The (010) surface of Al2Ga2P2AsSb in Cm (10.0 Å film) was studied in CHGNet 0.3.0+D3(BJ) (machine-learned potential), where its surface formation energy equals 0.62 J/m2.

The (10-10) surface of hcp Pd in P63/mmc (9.4 Å film) was studied in PET-OMat-S (machine-learned potential), where its surface formation energy equals 1.27 J/m2. Experiment gives Pd (fcc, Fm-3m) a mean surface energy of 2.1 J/m².

Within DFT (PBE), B4AlSb5 in #8 is found to have an a-axis length of 6.696 Å, a b of 19.44 Å and a unit cell dimension c of 3.844 Å.

Within PBE0@PBE, Rb4HCl3 in #123 is found to have a calculated Eg^dir of 5.308 eV.

A nanosheet of CoCrS2Br2 in #25 (2-layer) was studied in rev-vdW-DF2, where its largest on-site spin moment equals 2.765 μB.

Within SevenNet-0 (machine-learned potential), InGa3Al2As5N in #8 is found to have a mean atomic volume of 22.6 Å³ per atom.

Within DFT (LDA), InCu7O4 in #10 is found to have a calculated electronic gap between occupied and empty levels of 0.000 eV.

A neutral Li-on-C antisite defect in LiC in #71 (periodic cell with 32 atoms) was studied in DFT (LDA), where its net spin magnetic moment per cell equals 1 μB and its largest on-site spin moment equals 0.759 μB.